Calculated properties

DFT (r2SCAN) gives L21 Co$_2$TiSi (face: (1 1 1), rich: Si) a surface energy of the lowest termination of (111) at the Si-rich limit of 1.80 J/m² and a work function of the lowest termination of (111) at the Si-rich limit of 4.92 eV.